DFT results

We ran r²SCAN on Ba2AuGa7 (P4mm) and found that its L* value is 80, its CIE a* is 1, its colour coordinate b* is 0.00 and its CIELAB chroma C* is 1.